First-principles data

We ran r2SCAN on Ga1 Hf4 N2 Zn1 (P6̄m2, hexagonal) and found that its nearest-neighbour bond length d(Hf–N) is 2.23 angstrom, its nearest-neighbour bond length d(Hf–Ga) is 2.87 angstrom and its nearest-neighbour bond length d(Hf–Zn) is 2.88 angstrom.
When LaScMgGe2 (I-4m2) is calculated with r2SCAN, the NN Ge–Ge separation is 2.63 angstrom, the nearest-neighbour bond length d(Mg–Ge) is 2.75 angstrom, the nearest-neighbour bond length d(Sc–Ge) is 2.75 angstrom and the nearest-neighbour bond length d(La–Ge) is 3.37 angstrom.
When PdPt7Ge2Bi2 (I4/mmm) is calculated with r2SCAN, the nearest-neighbour bond length d(Pt–Ge) is 2.42 angstrom, the nearest-neighbour bond length d(Pd–Pt) is 2.77 angstrom and the nearest-neighbour bond length d(Pt–Bi) is 2.81 angstrom.
When As1 Ni3 Se1 (Pmc2₁, orthorhombic) is calculated with r2SCAN, the nearest-neighbour bond length d(Ni–As) is 2.27 angstrom and the nearest-neighbour bond length d(Ni–Se) is 2.32 angstrom.
When Cu1 La2 Rb1 Se4 (Cmcm, orthorhombic) is calculated with r2SCAN+rVV10, the nearest-neighbour bond length d(Cu–Se) is 2.46 angstrom, the nearest-neighbour bond length d(La–Se) is 2.92 angstrom and the nearest-neighbour bond length d(Rb–Se) is 3.40 angstrom.
When C₁₅H₁₇N₃O (P1̄, triclinic) is calculated with r2SCAN+rVV10, the nearest-neighbour bond length d(H–N) is 1.02 angstrom, the nearest-neighbour bond length d(C–H) is 1.08 angstrom, the nearest-neighbour bond length d(C–O) is 1.22 angstrom, the nearest-neighbour bond length d(C–N) is 1.33 angstrom and the NN C–C separation is 1.38 angstrom.
When Zr3AlO (Cmcm) is calculated with r2SCAN, the nearest-neighbour bond length d(Zr–O) is 2.29 angstrom and the nearest-neighbour bond length d(Zr–Al) is 2.83 angstrom.
We ran r2SCAN on Ag1 Al11 O17 (Ama2, orthorhombic) and found that its nearest-neighbour bond length d(Al–O) is 1.69 angstrom and its nearest-neighbour bond length d(Ag–O) is 2.58 angstrom.
We ran r2SCAN on Ga8 Ni1 Zr2 (P4/mmm, tetragonal) and found that its nearest-neighbour bond length d(Ni–Ga) is 2.43 angstrom, its NN Ga–Ga separation is 2.60 angstrom and its nearest-neighbour bond length d(Zr–Ga) is 2.85 angstrom.
When C14H14Cl2N2O4Zn (C2/c) is calculated with r2SCAN+rVV10, the nearest-neighbour bond length d(Zn–Cl) is 2.25 angstrom.
When In4 Mg3 Sc1 (I4/mmm, tetragonal) is calculated with r2SCAN, the nearest-neighbour bond length d(Mg–In) is 3.10 angstrom and the nearest-neighbour bond length d(Sc–In) is 3.13 angstrom.
When Sr4N2Se (Cmcm) is calculated with r2SCAN, the nearest-neighbour bond length d(Sr–N) is 2.54 angstrom and the nearest-neighbour bond length d(Sr–Se) is 3.00 angstrom.
When Rh6 Sn1 Y12 (Im3̄, cubic) is calculated with r2SCAN, the NN Rh–Rh separation is 2.50 angstrom, the nearest-neighbour bond length d(Y–Rh) is 2.66 angstrom and the nearest-neighbour bond length d(Y–Sn) is 3.55 angstrom.
When Pd2PtCu3 (Cmmm) is calculated with r2SCAN, the nearest-neighbour bond length d(Pd–Cu) is 2.61 angstrom and the nearest-neighbour bond length d(Pt–Cu) is 2.61 angstrom.
We ran r2SCAN on Ge4 La3 Pd7 (C2/m, monoclinic) and found that its nearest-neighbour bond length d(Pd–Ge) is 2.53 angstrom, its nearest-neighbour bond length d(La–Pd) is 3.09 angstrom and its nearest-neighbour bond length d(La–Ge) is 3.10 angstrom.
When RhPd2Pt3 (P4/mmm) is calculated with r2SCAN, the nearest-neighbour bond length d(Rh–Pt) is 2.73 angstrom, the NN Pd–Pd separation is 2.75 angstrom and the NN Pt–Pt separation is 2.75 angstrom.